1. orthorhombic IrMoO8W2 (space group Cmm2): r²SCAN theoretical band gap E_g 0.0 eV
2. orthorhombic HfO4Sn (space group Imma): PBE theoretical band gap E_g 2.3 eV
3. hexagonal BeHgS2 (space group P63mc): HSE06@PBE theoretical band gap E_g 1.8 eV
4. WSe2, sheet: HSE06@PBE theoretical band gap E_g 2.1 eV